Calculated properties

NiGa2SnO6 in P-6m2 / GGA-PBEsol / electronic DOS in a window of about ±0.2 eV centered on the Fermi energy 0.115 states/eV per atom
AlMoN2 in P-3m1, on the lattice of VMoN2 / r²SCAN / electronic DOS in a window of about ±0.2 eV centered on the Fermi energy 0.269 states/eV per atom / average vF 6.230 10⁵ m/s
EuRu2GaAs in I4mm, -0.75% biaxial strain in the (001) plane / GGA-PBE (remark: doubtful) / electronic DOS in a window of about ±0.2 eV centered on the Fermi energy 1.226 states/eV per atom / spin polarization around the Fermi energy 51.61 %
BaFe2NbO6 in R3 / GGA-PBEsol / electronic DOS in a window of about ±0.2 eV centered on the Fermi energy 0.738 states/eV per atom / spin polarization around the Fermi energy 21.43 % / largest local magnetic moment (spin contribution) 3.506 μB
TiRu2Al in Fm-3m, in the TiNi2Al lattice / GGA-PBEsol / electronic DOS in a window of about ±0.2 eV centered on the Fermi energy 0.803 states/eV per atom / average vF 3.664 10⁵ m/s / intraband plasma frequency ωp (isotropic average) 5.404 eV / ρ0λ averaged over transport directions 7.354 10⁻¹⁶ Ω m²
GaBNAs in R3m, pressure: 2 GPa / GGA-PBEsol / electronic DOS in a window of about ±0.2 eV centered on the Fermi energy 0.137 states/eV per atom
EuAgAs in P63/mmc / GGA-PBEsol (remark: doubtful) / electronic DOS in a window of about ±0.2 eV centered on the Fermi energy 0.692 states/eV per atom / spin polarization around the Fermi energy 92.57 %
AuBi4 in Ccce / GGA-PBE / electronic DOS in a window of about ±0.2 eV centered on the Fermi energy 0.388 states/eV per atom
NbMoN2 in P63/mmc / vdW-DF-cx / electronic DOS in a window of about ±0.2 eV centered on the Fermi energy 0.350 states/eV per atom
AlB2-type zirconium diboride / PW91 / electronic DOS in a window of about ±0.2 eV centered on the Fermi energy 0.104 states/eV per atom
TaV2N3 in P-6m2 / rev-vdW-DF2 (remark: doubtful) / electronic DOS in a window of about ±0.2 eV centered on the Fermi energy 0.129 states/eV per atom
MgGePBi in R3m, uniaxial ε_[1-100] = +1.6%, ε⊥ = 0 / GGA-PBE (remark: doubtful) / electronic DOS in a window of about ±0.2 eV centered on the Fermi energy 0.248 states/eV per atom
K2AuPCl6 in Fm-3m / PW91 / electronic DOS in a window of about ±0.2 eV centered on the Fermi energy 0.097 states/eV per atom
As2PI in R-3m, pressure: 4.5 GPa / GGA-PBEsol / electronic DOS in a window of about ±0.2 eV centered on the Fermi energy 0.493 states/eV per atom / average vF 8.556 10⁵ m/s
Ni6BSi2 in P-62m, (0001)-plane biaxial strain: -0.5% / rSCAN / electronic DOS in a window of about ±0.2 eV centered on the Fermi energy 0.427 states/eV per atom
ordered Sn0.4Si0.6 in R-3m, in the Ge2Si3 lattice / r²SCAN / electronic DOS in a window of about ±0.2 eV centered on the Fermi energy 0.122 states/eV per atom
TaAs2 (tantalum diarsenide) in I4/mmm / GGA-PBE / electronic DOS in a window of about ±0.2 eV centered on the Fermi energy 0.467 states/eV per atom / average vF 8.673 10⁵ m/s / intraband plasma frequency ωp (isotropic average) 8.120 eV / ħω_p,ab 8.251 eV / free-carrier plasma energy in the c direction 7.851 eV / ρ0λ averaged over transport directions 7.614 10⁻¹⁶ Ω m²
PtNiGeSi in P21, ε_[100] = -1.5%, uniaxial / LDA / electronic DOS in a window of about ±0.2 eV centered on the Fermi energy 0.402 states/eV per atom / total energy per atom referenced to zero strain 1.141 meV/atom / stress along the uniaxial loading direction (positive for tension) -1.573 GPa
PbSi3C2Ge2 in P3m1, in the HfSi3C2Ge2 lattice / GGA-PBEsol / electronic DOS in a window of about ±0.2 eV centered on the Fermi energy 0.191 states/eV per atom
Ru3Ir in Pmm2 / GGA-PBEsol / electronic DOS in a window of about ±0.2 eV centered on the Fermi energy 0.814 states/eV per atom
SrGaSO2 in P4/mmm / LDA / electronic DOS in a window of about ±0.2 eV centered on the Fermi energy 0.946 states/eV per atom
GdCuAl in P63/mmc / GGA-PBE / electronic DOS in a window of about ±0.2 eV centered on the Fermi energy 0.889 states/eV per atom / spin polarization around the Fermi energy 5.63 % / largest local magnetic moment (spin contribution) 6.861 μB
hexagonal tantalum diboride / LDA+SOC / electronic DOS in a window of about ±0.2 eV centered on the Fermi energy 0.329 states/eV per atom / average vF 8.574 10⁵ m/s
HfPtTe4 in P2/m / LDA / electronic DOS in a window of about ±0.2 eV centered on the Fermi energy 0.395 states/eV per atom
Hf2SSe2Te in P3m1 / optB86b-vdW / electronic DOS in a window of about ±0.2 eV centered on the Fermi energy 0.196 states/eV per atom
B2 TiNi in Pm-3m, at 9 GPa / WC / electronic DOS in a window of about ±0.2 eV centered on the Fermi energy 1.293 states/eV per atom / average vF 3.642 10⁵ m/s
Au3CuSn4 in P2/m / LDA (VWN) / electronic DOS in a window of about ±0.2 eV centered on the Fermi energy 0.332 states/eV per atom
Au2Ag3Pd3In2 in Pm, Pm site ordering, fraction of unlike pairs = 42% / GGA-PBE / electronic DOS in a window of about ±0.2 eV centered on the Fermi energy 0.304 states/eV per atom
HfTi2VSi4 in Pmm2 / r²SCAN / electronic DOS in a window of about ±0.2 eV centered on the Fermi energy 0.472 states/eV per atom
ZrNbN2 in P4/mmm, +3.6% equibiaxial strain in (001), other strain components zero / PW91 / electronic DOS in a window of about ±0.2 eV centered on the Fermi energy 0.508 states/eV per atom / total energy per atom referenced to zero strain 55.47 meV/atom / mean in-plane stress (negative in compression) 19.82 GPa
SrMnO3 in Pm-3m, at 4.5 GPa / LDA / electronic DOS in a window of about ±0.2 eV centered on the Fermi energy 0.494 states/eV per atom / spin polarization around the Fermi energy 80.41 % / largest local magnetic moment (spin contribution) 2.394 μB [expt.: SrMnO3 (cubic perovskite, Pm-3m) at ambient pressure: ordered moment 2.6 μB (for Mn)]
VPtSSe3 in P3m1, +1.6% equibiaxial strain in (0001), other strain components zero / PBE+D3(BJ) / electronic DOS in a window of about ±0.2 eV centered on the Fermi energy 0.413 states/eV per atom / spin polarization around the Fermi energy 75.67 % / largest local magnetic moment (spin contribution) 1.324 μB / total energy per atom referenced to zero strain 5.179 meV/atom / mean in-plane stress (negative in compression) 2.822 GPa